Computed values

1. α-tin monoxide in P4/nmm, Al<sub>Sn</sub> defect: DD-RSH-CAM + a hydrogenic model with r2SCAN's band mass (remark: an unsure finite-size correction; the host's gap may be too wide; this method missed its lab check) (+/0) charge transition level above the VBM 0.49 eV, (+/0) charge transition level below the CBM 0.01 eV
2. Re substituting for W in an isolated 2H-WSe<sub>2</sub> monolayer biaxially stretched by 2%: r2SCAN+rVV10 (remark: such values missed their lab check) (+/0) charge transition level above the VBM 0.91 eV, (+/0) charge transition level below the CBM 0.54 eV, ε(+1/0) − E<sub>vac</sub> -4.53 eV, (0/−) charge transition level above the VBM 1.70 eV, (0/−) charge transition level below the CBM -0.25 eV, ε(0/-1) − E<sub>vac</sub> -3.74 eV
3. cubic diamond (carbon), H<sub>C</sub> defect: G₀W₀@r2SCAN + r2SCAN relaxation energies (remark: the host's gap may be too narrow; not converged with the cell's size; not checked against measurements) (+/0) charge transition level above the VBM 1.22 eV
4. wurtzite zinc oxide, H<sub>i</sub>–Cu<sub>Zn</sub>, ground-state configuration in each charge state: HSE06 (remark: not checked against measurements) (+/0) charge transition level above the VBM 1.72 eV, pressure dependence of the (+1/0) level above E<sub>V</sub>, d(E<sub>T</sub> − E<sub>V</sub>)/dP -8 meV/GPa, shift per unit pressure of the (+1/0) trap depth measured from the conduction band edge, E<sub>C</sub> − E<sub>T</sub> 24 meV/GPa
5. Hf_S in free-standing monolayer 1T-HfS<sub>2</sub>: r2SCAN+rVV10 (remark: such values missed their lab check) (0/−) charge transition level above the VBM 1.70 eV, (0/−) charge transition level below the CBM -0.08 eV, ε(0/-1) − E<sub>vac</sub> -5.01 eV, (−/2−) charge transition level above the VBM 2.15 eV, (−/2−) charge transition level below the CBM -0.53 eV, ε(-1/-2) − E<sub>vac</sub> -4.56 eV
6. diamond cubic silicon in Fd-3m, Zr<sub>i</sub> defect, total spin moment of 3 μB in the +1 charge state and 2 μB in the 0 charge state: HSE06 (remark: the spin is unsure) (+/0) charge transition level above the VBM 0.86 eV, (+/0) charge transition level below the CBM 0.28 eV; vs experimental value: Si (Fd-3m): defect level below the conduction band = 0.42 eV (single crystal, for Zr, donor, interstitial, DLTS)
7. polar orthorhombic hafnium oxide in Pca2<sub>1</sub>, Ru<sub>Hf</sub> defect: r2SCAN with HSE06 band edges (remark: less sure for a partly filled d or f shell; a charge may not be stable; the carriers may be the host's own; the host's gap may be too narrow) (3+/2+) charge transition level above the VBM 0.29 eV, (3+/2+) charge transition level below the CBM 5.80 eV
8. β-silicon nitride, Ir<sub>i</sub> defect, total spin moment of 1 μB in the +2 charge state and 2 μB in the +1 charge state: HSE06 (2+/+) charge transition level above the VBM 1.54 eV, (2+/+) charge transition level below the CBM 4.22 eV
9. zinc-blende CdS in F-43m, interstitial Ta: HSE06 (remark: a lower state may be missing; spin-orbit coupling matters here, and is left out; less sure for a partly filled d or f shell; an unsure finite-size correction; this method missed its lab check) (5+/4+) charge transition level above the VBM 0.45 eV, (5+/4+) charge transition level below the CBM 1.66 eV
10. tetragonal perovskite barium titanate, Nb<sub>Ti</sub> defect: r2SCAN with HSE06 band edges + a hydrogenic model with r2SCAN's band mass (remark: the perfect host is probably unstable at 0 K; less sure for a partly filled d or f shell; the host's gap is unsure; this method missed its lab check) (+/0) charge transition level above the VBM 3.31 eV, (+/0) charge transition level below the CBM 0.00 eV
11. ordered Ga<sub>0.125</sub>Al<sub>0.875</sub>N in Cm, Ru<sub>i</sub> defect, atomically ordered alloy: DD-RSH-CAM (remark: a lower state may be missing; less sure for a partly filled d or f shell; this method missed its lab check) (3+/2+) charge transition level above the VBM 1.04 eV, (3+/2+) charge transition level below the CBM 4.95 eV, (2+/+) charge transition level above the VBM 3.85 eV, (2+/+) charge transition level below the CBM 2.14 eV, (−/2−) charge transition level above the VBM 5.45 eV, (−/2−) charge transition level below the CBM 0.54 eV
12. Si on Se's site in free-standing monolayer InSe: r2SCAN+rVV10 (remark: such values missed their lab check) (2+/+) charge transition level above the VBM -0.31 eV, (2+/+) charge transition level below the CBM 2.38 eV, ε(+2/+1) − E<sub>vac</sub> -6.58 eV, (+/0) charge transition level above the VBM 0.15 eV, (+/0) charge transition level below the CBM 1.92 eV, ε(+1/0) − E<sub>vac</sub> -6.12 eV
13. rutile magnesium fluoride in P4<sub>2</sub>/mnm, Sn<sub>Mg</sub> defect: r2SCAN with HSE06 band edges (remark: an unsure finite-size correction; a charge may not be stable; the host's gap may be too narrow) (2+/+) charge transition level above the VBM 4.26 eV, (2+/+) charge transition level below the CBM 5.21 eV
14. Al<sub>7</sub>BN<sub>8</sub> in Cm, Ge<sub>Al</sub> defect, alloy with ordered site occupancy, 4b crystallographic site with 4 adjacent nitrogen atoms, 1.88 Å away on average: DD-RSH-CAM (remark: a lower state may be missing; this method missed its lab check) (+/−) charge transition level above the VBM 4.58 eV, (+/−) charge transition level below the CBM 1.33 eV
15. S-site H in free-standing GaS single layer: dielectric-dependent range-separated hybrid r2SCAN (remark: such values missed their lab check) (+/0) charge transition level above the VBM 2.11 eV, (+/0) charge transition level below the CBM 2.18 eV, ε(+1/0) − E<sub>vac</sub> -5.23 eV, (0/−) charge transition level above the VBM 2.47 eV, (0/−) charge transition level below the CBM 1.82 eV, ε(0/-1) − E<sub>vac</sub> -4.87 eV
16. 3C-silicon carbide, Gd<sub>C</sub> defect: HSE06 (remark: a less sure level; a lower state may be missing; a charge may not be stable; not checked against measurements; 4f levels left out) (2+/+) charge transition level above the VBM 1.59 eV, (2+/+) charge transition level below the CBM 0.64 eV